## Ra3ZnGe2O8 (P-3m1)
DFT-r2SCAN results
nearest-neighbour Ge–O distance: 1.72 Å
nearest-neighbour Zn–O distance: 2.17 Å
nearest-neighbour Ra–O distance: 2.59 Å

## KNiPaS3 (Cmcm)
DFT-r2SCAN results
nearest-neighbour Ni–S distance: 2.25 Å
nearest-neighbour Pa–S distance: 2.66 Å
nearest-neighbour K–S distance: 3.19 Å

## C6H12Ga4O18P6 (P-1)
r²SCAN+rVV10 results
nearest-neighbour H–C distance: 1.09 Å
nearest-neighbour P–O distance: 1.51 Å
nearest-neighbour Ga–O distance: 1.80 Å

## TiNiZn (Cmcm)
DFT-r2SCAN results
nearest-neighbour Ti–Ni distance: 2.48 Å
d_NN(Zn–Zn): 2.49 Å

## CsK2Au3P2 (cesium potassium gold phosphide) (R-3m, #166)
r²SCAN+rVV10 results
nearest-neighbour Au–P distance: 2.40 Å
nearest-neighbour K–P distance: 3.29 Å
nearest-neighbour Cs–Au distance: 3.77 Å

## Th3P2N2 (R-3m, #166)
DFT-r2SCAN results
nearest-neighbour Th–N distance: 2.36 Å
nearest-neighbour Th–P distance: 2.88 Å

## Sc4RhPdCu2 intermetallic (R-3m, #166)
DFT-r2SCAN results
nearest-neighbour Sc–Cu distance: 2.76 Å
nearest-neighbour Sc–Rh distance: 2.77 Å
nearest-neighbour Sc–Pd distance: 2.83 Å

## NbPd2Au2 (C2/m)
DFT-r2SCAN results
nearest-neighbour Nb–Pd distance: 2.77 Å
d_NN(Au–Au): 2.81 Å